Computed values

When Sr6P2NCl3 in C2/m, no. 12 is calculated with r2SCAN+rVV10, the electrons per atom (filled shells, P 3p) is 5.0, the band centre from the valence band top (filled shells, P 3p) is -0.60 eV, the electrons per atom (filled shells, N 2p) is 4.9, the band centre from the valence band top (filled shells, N 2p) is -0.61 eV, the electrons per atom (filled shells, Cl 3p) is 5.8 and the band centre from the valence band top (filled shells, Cl 3p) is -5.02 eV.
We ran r²SCAN on K2AgAuH6 in I4/mmm, no. 139 and found that its electrons per atom (filled shells, K 3p) is 6.0, its band centre from the valence band top (filled shells, K 3p) is -14.06 eV, its electrons per atom (filled shells, Ag 4d) is 9.8, its band centre from the valence band top (filled shells, Ag 4d) is -3.96 eV, its electrons per atom (filled shells, Au 5d) is 9.5 and its band centre from the valence band top (filled shells, Au 5d) is -5.02 eV.
When NaBiWTeO8 in I-4, no. 82 is calculated with r²SCAN, the electrons per atom (filled shells, Bi 6s) is 1.8, the band centre from the valence band top (filled shells, Bi 6s) is -7.53 eV, the electrons per atom (filled shells, Bi 6p) is 1.1, the band centre from the valence band top (filled shells, Bi 6p) is -3.93 eV, the electrons per atom (filled shells, W 5d) is 3.1 and the band centre from the valence band top (filled shells, W 5d) is -3.73 eV.
We ran r²SCAN on CaLaCuSi3 in Fmmm and found that its electrons per atom (filled shells, Si 3p) is 3.2 and its band centre from the Fermi level (filled shells, Si 3p) is -3.19 eV.
We ran r²SCAN on Cm3Si2S8I in C2/c and found that its electrons per atom (filled shells, I 5p) is 5.3 and its band centre from the valence band top (filled shells, I 5p) is -1.19 eV.
When ordered LaCoSn0.5Si0.5 in P4mm, no. 99 is calculated with r²SCAN, the electrons per atom (filled shells, Sn 5s) is 1.3, the band centre from the Fermi level (filled shells, Sn 5s) is -7.69 eV, the electrons per atom (filled shells, Sn 5p) is 3.0, the band centre from the Fermi level (filled shells, Sn 5p) is -2.44 eV, the electrons per atom (filled shells, Si 3p) is 3.1 and the band centre from the Fermi level (filled shells, Si 3p) is -2.65 eV.
When Mn2Ru3Ga in Cmmm, no. 65 is calculated with r²SCAN, the electrons per atom (filled shells, Ga 4p) is 2.3 and the band centre from the Fermi level (filled shells, Ga 4p) is -3.65 eV.
We ran r²SCAN on Ti2Ni2Pt2ZnAl in P-4m2, no. 115 and found that its electrons per atom (filled shells, Ti 3d) is 2.9, its band centre from the Fermi level (filled shells, Ti 3d) is -2.78 eV, its electrons per atom (filled shells, Ni 3d) is 8.9, its band centre from the Fermi level (filled shells, Ni 3d) is -1.98 eV, its electrons per atom (filled shells, Pt 5d) is 9.0 and its band centre from the Fermi level (filled shells, Pt 5d) is -4.52 eV.
We ran r²SCAN on SrBi2IrO6 in P21/c and found that its electrons per atom (filled shells, Bi 6s) is 1.7, its band centre from the valence band top (filled shells, Bi 6s) is -9.80 eV, its electrons per atom (filled shells, Bi 6p) is 1.5, its band centre from the valence band top (filled shells, Bi 6p) is -4.53 eV, its electrons per atom (filled shells, Ir 5d) is 6.7 and its band centre from the valence band top (filled shells, Ir 5d) is -3.42 eV.
When BaSrHfSnO6 in F-43m, no. 216 is calculated with r²SCAN, the electrons per atom (filled shells, Ba 5p) is 5.9, the band centre from the valence band top (filled shells, Ba 5p) is -10.34 eV, the electrons per atom (filled shells, Hf 5d) is 1.8, the band centre from the valence band top (filled shells, Hf 5d) is -2.86 eV, the electrons per atom (filled shells, Sn 5s) is 0.6 and the band centre from the valence band top (filled shells, Sn 5s) is -6.30 eV.
When CsKHgS2 in Cmme is calculated with r2SCAN+rVV10, the electrons per atom (filled shells, Cs 5p) is 6.0, the band centre from the valence band top (filled shells, Cs 5p) is -7.81 eV, the electrons per atom (filled shells, K 3p) is 6.0, the band centre from the valence band top (filled shells, K 3p) is -13.11 eV, the electrons per atom (filled shells, Hg 5d) is 9.9 and the band centre from the valence band top (filled shells, Hg 5d) is -6.52 eV.
We ran r²SCAN on Na2OsCdH6 in P-3m1, no. 164 and found that its electrons per atom (filled shells, Os 5d) is 7.6, its band centre from the valence band top (filled shells, Os 5d) is -1.49 eV, its electrons per atom (filled shells, Cd 4d) is 10, its band centre from the valence band top (filled shells, Cd 4d) is -8.12 eV, its electrons per atom (filled shells, H 1s) is 1.3 and its band centre from the valence band top (filled shells, H 1s) is -3.55 eV.
We ran r²SCAN on Pt2AgB2 in I4/mmm, no. 139 and found that its electrons per atom (filled shells, Pt 5d) is 8.8, its band centre from the Fermi level (filled shells, Pt 5d) is -4.71 eV, its electrons per atom (filled shells, Ag 4d) is 9.8, its band centre from the Fermi level (filled shells, Ag 4d) is -4.76 eV, its electrons per atom (filled shells, B 2p) is 2.3 and its band centre from the Fermi level (filled shells, B 2p) is -5.78 eV.
We ran r²SCAN on Mg4In4Ga in I4/mmm and found that its electrons per atom (filled shells, In 5s) is 1.4, its band centre from the Fermi level (filled shells, In 5s) is -5.28 eV, its electrons per atom (filled shells, In 5p) is 2.5, its band centre from the Fermi level (filled shells, In 5p) is -3.39 eV, its electrons per atom (filled shells, Ga 4s) is 1.5 and its band centre from the Fermi level (filled shells, Ga 4s) is -5.33 eV.
We ran r2SCAN+rVV10 on VTe4Br in C2/c, no. 15 and found that its electrons per atom (filled shells, Br 4p) is 5.5 and its band centre from the valence band top (filled shells, Br 4p) is -2.39 eV.
We ran r²SCAN on UZrS3 in Pnma, no. 62 and found that its electrons per atom (filled shells, U 6d) is 2.3, its electrons per atom (filled shells, U 5f) is 3.1, its band centre from the Fermi level (filled shells, U 5f) is -0.81 eV, its electrons per atom (filled shells, Zr 4d) is 2.8, its electrons per atom (filled shells, S 3p) is 4.5 and its band centre from the Fermi level (filled shells, S 3p) is -4.52 eV.
We ran r²SCAN on Mo2CrSi in Ama2 and found that its electrons per atom (filled shells, Mo 4d) is 5.3, its band centre from the Fermi level (filled shells, Mo 4d) is -3.11 eV, its electrons per atom (filled shells, Cr 3d) is 5.2, its band centre from the Fermi level (filled shells, Cr 3d) is -2.38 eV, its electrons per atom (filled shells, Si 3p) is 2.9 and its band centre from the Fermi level (filled shells, Si 3p) is -4.38 eV.
We ran r²SCAN on ScCoGa4 in Cmcm and found that its electrons per atom (filled shells, Sc 3d) is 1.9, its band centre from the Fermi level (filled shells, Sc 3d) is -2.14 eV, its electrons per atom (filled shells, Co 3d) is 8.0, its band centre from the Fermi level (filled shells, Co 3d) is -1.61 eV, its electrons per atom (filled shells, Ga 4s) is 1.1 and its band centre from the Fermi level (filled shells, Ga 4s) is -6.61 eV.
We ran r2SCAN+U+rVV10 on LiFe3Cl9 in Cc and found that its electrons per atom (filled shells, Fe 3d) is 6.0, its band centre from the valence band top (filled shells, Fe 3d) is -5.33 eV, its electrons per atom (filled shells, Cl 3p) is 5.5 and its band centre from the valence band top (filled shells, Cl 3p) is -2.55 eV.
We ran r2SCAN+rVV10 on C6H8Cu2Mo3N6O10 in P-1 and found that its electrons per atom (filled shells, Cu 3d) is 9.7, its band centre from the valence band top (filled shells, Cu 3d) is -0.69 eV, its electrons per atom (filled shells, Mo 4d) is 3.4, its band centre from the valence band top (filled shells, Mo 4d) is -5.71 eV, its electrons per atom (filled shells, C 2p) is 2.5 and its band centre from the valence band top (filled shells, C 2p) is -6.78 eV.
We ran r²SCAN on La3Ir2Cu2Ge4 in Immm, no. 71 and found that its electrons per atom (filled shells, Cu 3d) is 9.7, its band centre from the Fermi level (filled shells, Cu 3d) is -3.39 eV, its electrons per atom (filled shells, Ge 4s) is 1.4, its band centre from the Fermi level (filled shells, Ge 4s) is -9.02 eV, its electrons per atom (filled shells, Ge 4p) is 3.0 and its band centre from the Fermi level (filled shells, Ge 4p) is -3.08 eV.
When Nb2MoGa2 in P4/mbm, no. 127 is calculated with r²SCAN, the electrons per atom (filled shells, Nb 4d) is 4.3, the band centre from the Fermi level (filled shells, Nb 4d) is -2.44 eV, the electrons per atom (filled shells, Mo 4d) is 5.2, the band centre from the Fermi level (filled shells, Mo 4d) is -2.13 eV, the electrons per atom (filled shells, Ga 4s) is 1.0 and the band centre from the Fermi level (filled shells, Ga 4s) is -7.53 eV.
When Y3Fe7Si2 in R-3m is calculated with r²SCAN, the electrons per atom (filled shells, Y 4d) is 2.3, the band centre from the Fermi level (filled shells, Y 4d) is -2.03 eV, the electrons per atom (filled shells, Fe 3d) is 6.8, the band centre from the Fermi level (filled shells, Fe 3d) is -2.38 eV, the electrons per atom (filled shells, Si 3p) is 3.1 and the band centre from the Fermi level (filled shells, Si 3p) is -3.79 eV.
When Ba2ZrIrO6 in Fm-3m, no. 225 is calculated with r²SCAN, the electrons per atom (filled shells, Ba 5p) is 5.9, the band centre from the Fermi level (filled shells, Ba 5p) is -12.03 eV, the electrons per atom (filled shells, Zr 4d) is 1.9, the band centre from the Fermi level (filled shells, Zr 4d) is -4.48 eV, the electrons per atom (filled shells, Ir 5d) is 6.7 and the band centre from the Fermi level (filled shells, Ir 5d) is -3.59 eV.